[B3LYP-D4/C-PCM] 2nd TS of Cd-Se scission in CdSe wet etching (etchant HCl, water solvent, cluster model Cd(OH)(H₂O)₂-SeH), 3 further explicit waters, etchant at 1 mol/L, its parts already together, a path on which the metal first binds the new group; at this point: Cd-Se breaks: Cd–Se distance to the leaving group = 3.651 angstrom, absolute value of the imaginary frequency = 48 cm^-1